First-principles data

We ran r2SCAN+rVV10 on a free-standing (111) slab of polar orthorhombic (Pca21) HfO2 with 5 cation layers (polar axis: c, biaxial strain: +3%, adsorbates per 48 Å² cell: 1 OH⁻ (positive face) + 1 H⁺ (negative face)) (remark: not checked against measurements) and found that its change from the bulk in the spacing between cation layers 1 and 2 (counted from the polarization's positive face) is -0.2 %, its change from the bulk in the spacing between cation layers 2 and 3 (counted from the polarization's positive face) is -0.1 %, its change from the bulk in the spacing between cation layers 3 and 4 (counted from the polarization's positive face) is 0.1 % and its change from the bulk in the spacing between cation layers 4 and 5 (counted from the polarization's positive face) is -0.5 %.